Formula, Space group, Method, Result
ThGeI6, P-31c, HSE06, calculated least direct gap 2.85 eV
monoclinic Cs2Hf5O11, C2/m, r²SCANh, volume 14.8 Å³/atom